| Crystal | Space group | Theory | E_mix (ref. CdS and HgS, both Fm-3m) [meV atom⁻¹] |
|---|---|---|---|
| tetragonal ordered Cd0.5Hg0.5S | P4/mmm | MACE-MPA-0 (machine-learned potential) | 7.708 |